Computed values

(001) Au5Ag2In3 surface (C2/c, No. 15), 7.7 Å film | r²SCAN | average nearest-neighbor distance 2.771 Å | film thickness (nucleus to nucleus) 6.412 Å | min. internuclear distance 2.682 Å
VP2S6 (R3, No. 146), sheet, 1 layer | r2SCAN+D3(BJ) | average nearest-neighbor distance 2.073 Å | vertical distance between the top and bottom atoms 3.150 Å | lattice parameter along the a axis 5.907 Å
(100) Sr2MgSb2 surface (Cmc21, No. 36), 7.1 Å film | HSE | average nearest-neighbor distance 2.986 Å | film thickness (nucleus to nucleus) 5.232 Å | min. internuclear distance 2.786 Å
(0001) MoPt3Pd3 surface (P63/m, No. 176), 11.2 Å film | r²SCAN | average nearest-neighbor distance 2.701 Å | film thickness (nucleus to nucleus) 9.155 Å | min. internuclear distance 2.592 Å